First-principles data

We ran r²SCAN on Ba4Nb25O40 (P2/m) and found that its volume is 13.1 Å³/atom.

We ran r2SCAN+rVV10 on a (20-21)-oriented N2Sc3Si surface (P63/mmc) and found that its surface energy is 1.75 J/m2.